compound  symmetry  system  method  remark  result
O at the Σ7 (321)[-111] symmetric tilt grain boundary in fcc Cu  -  one solute atom per 0.96 nm²  RPBE  only its sign in r2SCAN was checked against measurements  Rice-Wang change in the work of separation per solute atom (negative if embrittling) (solute at its most stable site on either fracture surface) -1.21 eV
amorphous In-Ga-Zn-O (In:Ga:Zn = 4:1:1)  -  O atom (bonded to 3 In and 1 Ga; 3.53 Å from the defect) at an O vacancy (charge +2; the missing O was bonded to 3 In and 1 Ga; nearest metals Ga at 1.6 Å, In at 2.1 Å, In at 2.5 Å, In at 2.8 Å and In at 3.3 Å)  r²SCAN  such values missed their lab check; a learned potential made the glass; the sign means little, as η is near 1  quadrupole coupling C_Q of ¹⁷O 1.50 MHz; field-gradient asymmetry η 0.96
CH2CCH* on Mo(321)  -  -  rev-vdW-DF2  -  shortest bond from adsorbate C to surface Mo 2.23 Å; C-H bond length within the adsorbate 1.10 Å; longest C-C bond length within the adsorbate 1.47 Å
InGaZnO4  P2/m  Cr on Ga's site, Ga and Zn ordered in rows, charge 0, spin 3/2, about Cs symmetry, nucleus: In with 6 O at 2.16 to 2.25 Å, 3.67 Å from the atom with the most spin  r2SCAN on HSE06 geometries  -  quadrupole coupling eQVzz/h of ¹¹⁵In 198 MHz; net spin on the atom (in its Voronoi cell) 0.003 electrons
amorphous In-Ga-Zn oxide (In:Ga:Zn = 1:2:1)  -  O atom (bonded to 1 In, 1 Ga and 2 Zn; to 1 In, 1 Ga and 1 Zn without the defect; 2.83 Å from the defect) at an O vacancy holding one H (charge -1; as H on metal; the missing O was bonded to 3 In and 1 Ga; nearest metals Ga at 2.3 Å, In at 2.3 Å, In at 2.4 Å, In at 2.5 Å and Zn at 3.1 Å)  LAK on r2SCAN geometries  such values missed their lab check; a learned potential made the glass; it may ionize in a larger cell; metals trap two of the electrons, and in HSE06 such forms are almost never as stable as charge +1; includes a lasting rearrangement of the glass  quadrupole coupling C_Q of ¹⁷O 2.67 MHz
amorphous In-Ga-Zn oxide (In:Ga:Zn = 1:3:2)  -  O atom (of a hydroxyl; neighbours Zn at 2.03 Å (which has 5 O), In at 2.11 Å (6 O), Zn at 2.23 Å (6 O); H at 0.967 Å; 0.97 Å from the defect) at interstitial H (charge +1; as a hydroxyl; nearest metals Zn at 2.4 Å, In at 2.4 Å, Zn at 2.5 Å, Zn at 2.7 Å and Zn at 2.7 Å)  LAK on r2SCAN geometries  such values missed their lab check; a learned potential made the glass  quadrupole coupling C_Q of ¹⁷O -6.99 MHz; field-gradient asymmetry η 0.63
surface-bound CH3N(CH2)NH2 on (001)-oriented, Mo/N-terminated beta-phase Mo2N  -  -  rev-vdW-DF2  -  net Bader charge on the adsorbate -0.38 e; work function change on adsorption (one adsorbate per 1.08 nm²) -0.90 eV; highest harmonic wavenumber of the adsorbate 3361 cm-1
anatase TiO2 with 1 Ti replaced by Hf in a supercell of 8 formula units  -  (101) film, -2% epitaxial strain, Cm phase  DD-PBE0 on r2SCAN+rVV10 geometries  not checked against measurements  calculated band gap 3.7 eV
reaction Ru(cymene)(chd)* → Ru(cyclo[CH2CHCHCHCHCH])(cymene)* + H* on Ru(0001) precovered with 5.7 NH per nm²  -  1.59 nm² cell, chd: 1,3-cyclohexadiene, cymene: p-cymene  harmonic transition-state theory on rev-vdW-DF2  this method missed its lab check on clean surfaces' barriers; any barrier to entering the layer is left out; may be too fast, as any rise to the separated fragments isn't counted  log10 of the reaction probability per collision from the gas (300 °C, if the layer doesn't block it) -2.4
wurtzite GaN  No. 186  antimony replacing gallium, charge +2, atom: Ga with 4 N at 1.92 to 2.01 Å, 3.3 Å from the defect  r2SCAN ΔSCF  such values missed their lab check, which had only other elements  core-level Ga 2p binding-energy shift (relative to the perfect crystal) 0.91 eV; initial-state part of the Ga 2p shift (relative to the perfect crystal) 0.92 eV; final-state (screening) part of the Ga 2p shift (relative to the perfect crystal) -0.01 eV
S substituting for Al at the Σ9 (221)[1-10] symmetric tilt grain boundary in CsCl-type RuAl  -  most stable site, one solute atom per 0.80 nm²  r²SCAN  -  shortest S-Ru distance from the solute 2.20 Å; shortest S-Al distance from the solute 2.82 Å; Bader charge of the S solute -0.74 e; Voronoi volume of the S solute 12.0 Å³
F-for-O substitution in amorphous In-Ga oxide with 2 In to every 1 Ga  -  EF at the conduction band edge, referenced to half the total energies of F2 and O2  DD-PBE0  a learned potential made the glass; not checked against measurements  standard deviation over sites of the formation energy (charge +1) 0.38 eV
alpha-Ga2O3  No. 167  copper interstitial  r2SCAN with HSE06 band edges  a lower state may be missing; such peaks were too low in GaN  emission peak if radiative (hole capture at charge +1) 1.55 eV
isolated neutral Na–Mn atom pair  -  pair potential normalized to the Coulomb repulsion of the bare nuclei, lowest electronic state obtained  scalar-relativistic r2SCAN  not checked against measurements  screening function (0.15 Å apart) 0.361; screening function (0.2 Å apart) 0.274; screening function (0.25 Å apart) 0.215; screening function (0.3 Å apart) 0.175; screening function (0.35 Å apart) 0.141; screening function (0.4 Å apart) 0.111
indium gallium oxide (amorphous, 1 In per 5 Ga)  -  Ga atom (neighbours O at 1.82, 1.83, 1.88 and 2.01 Å; nearest metal In at 2.85 Å; 3.61 Å from the defect) at an O vacancy holding one H (charge 0; as H on metal; the missing O was bonded to 3 Ga; nearest metals Ga at 1.7 Å, Ga at 1.9 Å, Ga at 2.2 Å, In at 3.1 Å and Ga at 3.4 Å)  r²SCAN  not checked against measurements; a learned potential made the glass; this method's Ga and In couplings were 30 to 70% too small in two measured radicals; the isotropic part lacks core polarization; this form is never the stable one in HSE06  isotropic ⁶⁹Ga hyperfine coupling 187 MHz; principal ⁶⁹Ga hyperfine value (smallest in size) 177 MHz; principal ⁶⁹Ga hyperfine value (middle in size) 178 MHz; principal ⁶⁹Ga hyperfine value (largest in size) 204 MHz
bond scission of adsorbed C2H6 that gives C2H5* and H* on iridium (211)  -  -  optB88-vdW//rev-vdW-DF2  the same calculation in rev-vdW-DF2 missed its lab check  activation barrier from the adsorbed reactant 0.28 eV; energy of the transition state relative to the gas-phase reactant -0.11 eV
gaseous Sn(iPr)⁻  -  triplet, anion of: isopropyltin  ωB97X-D3(BJ)  -  Sn-C distance (center to ligand) 2.256 Å
a free-standing (110) film of 6 cation layers cut from tetragonal (P42/nmc) HfO2  -  indexed on a 3.6 × 3.6 × 5.2 Å cell, with 1 H2O taken up on each face per 26 Å² cell  LDA on r2SCAN+rVV10 geometries  not checked against measurements; it may have no barrier to the lower form; sensitive to the arrangement of H; only metastable  magnitude of the difference between its faces' vacuum levels 0.03 eV
CH3C(CH3)CH3* → CH3C(CH2)CH3* + H* on the Si-terminated tetragonal WSi2(112) surface  -  -  optB88-vdW//rev-vdW-DF2  not checked against measurements  reaction energy (each species adsorbed separately) 0.28 eV
α-AlF3  No. 167  ruthenium replacing aluminum, each chemical potential set to the energy per atom of the pure element  r2SCAN with HSE06 band edges  not checked against measurements  formation energy with Fermi level in mid gap 8.68 eV; most stable charge with Fermi level in mid gap 0.00 e
Rh  Fm-3m  Al migration by the vacancy mechanism, on Rh's site, paired with a vacancy of Rh  r²SCAN  -  Bader charge of Al (in the lowest state) 2.06 e; magnetic moment of Al (in the lowest state) 0.0 μB; relaxation volume (in the lowest state) -4.8 Å³; shortest Al-Rh distance (in the lowest state) 2.64 Å
one Cu atom on a free-standing trigonal-prismatic (1H) WSe2 monolayer missing two adjacent Se atoms from its upper face  -  -  RPBE on r2SCAN+rVV10 geometries  the same calculation in r2SCAN+rVV10 missed its lab check  binding energy (at its deepest site, against the free atom, positive if bound) 2.28 eV; energy relative to the free atom (at the transition state for passing through) 0.87 eV; energy relative to an adatom on the pristine sheet (at its deepest site) -1.83 eV; energy relative to an adatom on the pristine sheet (at the transition state for passing through) 1.32 eV
gaseous CoF(NH2)⁺  -  quintet, cation of: amidofluorocobalt  ωB97X-D3(BJ)  a ground state's spin is unsure  Hirshfeld charge on the Co atom 0.88 e; Hirshfeld charge on the F atom -0.22 e; Hirshfeld charge on the amido ligand 0.34 e; Hirshfeld spin population on the Co atom 2.92; Hirshfeld spin population on the F atom 0.22; Hirshfeld spin population on the amido ligand 0.86
N dangling bond (backed by three Ga) with S in place of the N near the interface of Al2SiO5 on GaN(0001)  -  distance from interface 2 1.2 Å, within GaN, (000-1) N-face in contact with Al2SiO5  r²SCAN  one site in one model; the same calculation in HSE06 missed its lab check  transition level above valence band of GaN (+1/0) 0.51 eV